HSE06 predicts that Ge on Si's site next to Te on Si's site in diamond cubic Si (space group Fd-3m) (charge +1, spin 1/2, about C3v symmetry, nucleus: Ge with 3 Si at 2.37 to 2.38 Å and 1 Te at 2.73 Å, part of the defect and with the most spin) (remark: probably depends on the cell's size; sensitive to the k-mesh; rough, as it's sensitive to the k-mesh; the isotropic part lacks core polarization) has a ⁷³Ge hyperfine principal value A1 (ordered by increasing magnitude) of 2.07 MHz, a principal HFCC A(⁷³Ge), intermediate in magnitude of 2.07 MHz and a germanium-73 hyperfine interaction along the principal axis of strongest coupling of -11.5 MHz. harmonic transition-state theory on rev-vdW-DF2 predicts that the elementary step CCCC(CF3)O* → CCCC(CF2)O* + F* on the Al/Cu-terminated θ-CuAl2(101) surface (remark: this method missed its lab check on barriers; the surface itself rearranges) has a log10(kf/s⁻¹) at 200 °C of 9.0, a log10(kf/s⁻¹) at 300 °C of 9.6, a log10(kf/s⁻¹) at 400 °C of 10.1 and a log10 of the reverse reaction rate per site in s⁻¹ at unit coverages and 300 °C of -0.8. r2SCAN predicts that a defect pair of Fe on the Ga site and Cl on the O site in monoclinic gallium oxide (lowest-energy configuration for each charge state) (remark: not checked against measurements) has an ε(+/0) − Ev of 2.45 eV, a rate of change with pressure of ET − EV for the (+1/0) level of 13 meV/GPa and a pressure coefficient of the (+1/0) transition level relative to the conduction band, as depth below the CBM of 32 meV/GPa. DD-r2SCAN gives Hf on Al's site next to interstitial H in α-Al2O3 (space group R-3c) (net spin 0 μB at charge 0 and 1 μB at charge -1) (remark: such barriers missed their lab check, and real ones can be far lower) an activation barrier for capture of an electron at charge 0, Marcus model of 0.03 eV.